Computed values

tetragonal Ba3ZrTi2O9 (P4/mmm, no. 123) ((001) in-plane biaxial strain of -1.2%) was studied in PBEsol0, where its theoretical band gap E_g equals 4.01 eV.
Within PBE0, rhombohedral Ga4Cl7 (R-3m, no. 166) (at 4 GPa) is found to have a theoretical band gap E_g of 4.59 eV.
trigonal Ga2AlP2As (P3m1, no. 156) was studied in HSE06@PBE, where its theoretical band gap E_g equals 2.16 eV.
Within GFN1-xTB (tight binding), tetragonal ZrSi5N8 (I-4, no. 82) (using the GeSi5N8 cell parameters) is found to have a theoretical band gap E_g of 1.88 eV.